a-Ru48Al12O40, melt-quenched by LDA on PBEsol geometries (remark: its elements have begun to separate, so it may depend on the cell's size; a learned potential made the glass) → density of states at the Fermi level 0.59 states/(eV atom)